DFT results

Calculations on the (100) AuAg4In surface [C2/m] (t_film = 4.3 Å) with HSE06 yield a computed band gap of 0.00 eV.
Calculations on the (100) surface of CsAuSe3 [C2/c] (9.1 Å film) with HISS yield a computed band gap of 2.52 eV.
Calculations on the (10-11) Mg2Rh3Ge2 surface [R-3m] (t_film = 10.9 Å) with PBEsol yield a computed band gap of 0.00 eV.
With HISS, we obtain for the (100) SrAu2SiSe4 surface [I222] (t_film = 6.6 Å) a computed band gap of 3.64 eV.
With WC, we obtain for the (100) Ta2NbGe2 surface [P4/mbm] (t_film = 3.4 Å) a computed band gap of 0.00 eV.
With PBEsol+DMFT, we obtain for Mn6Fe2Co [Immm] a computed band gap of 0.00 eV.
With r2SCAN+SOC, we obtain for the (100) BaLaS2F surface [P4/nmm] (t_film = 4.2 Å) a computed band gap of 2.49 eV.
Calculations on the (11-20) Y3C2 surface [P-3m1] (t_film = 5.4 Å) with HSE06 yield a computed band gap of 0.00 eV.
Calculations on the (010) surface of PtPd5 [C2/m] (16.5 Å film) with HSE06 yield a computed band gap of 0.00 eV.
With SG4, we obtain for Ba2SrPd [Immm] a computed band gap of 0.00 eV.
With HSE06, we obtain for ScCu2Ag3 [Imm2] a computed band gap of 0.00 eV.
Calculations on the (100) VPtGa surface [I4mm] (t_film = 9.7 Å) with HISS yield a computed band gap of 0.00 eV.
With HSE06, we obtain for the (10-11) Ni4Zn surface [R-3m] (t_film = 8.6 Å) a computed band gap of 0.00 eV.
With MGGAC, we obtain for the (111) surface of VW [Fd-3m] (14.1 Å film) a computed band gap of 0.00 eV.
Calculations on Ba2Pb2HfZr3O12 [P-4m2] with r2SCAN yield a computed band gap of 3.46 eV.
With HISS, we obtain for InGaSe3 [Cc] a computed band gap of 2.16 eV.
Calculations on a free-standing 2D crystal of Mo2SSe2Te [Cm] (1-layer slab) with LDA yield a computed band gap of 1.42 eV.
Calculations on the (001) surface of PdGa [P213] (12.2 Å film) with HSE06 yield a computed band gap of 0.00 eV.
With r2SCAN, we obtain for the (101) Ba3Ni2O6 surface [I4/mmm] (t_film = 7.6 Å) a computed band gap of 0.14 eV.
Calculations on InAl3Sb4 [Cm] with HSE12 yield a computed band gap of 1.78 eV.
With HSE06, we obtain for Fe6IrSn [C2/m] a computed band gap of 0.00 eV.
With HISS, we obtain for Hf3Se [Cmcm] a computed band gap of 0.00 eV.
With PBEsol, we obtain for CoPt8 [I4/mmm] a computed band gap of 0.00 eV.
With HSE06, we obtain for the (100) Y5PtS4 surface [I4/mmm] (t_film = 3.9 Å) a computed band gap of 0.00 eV.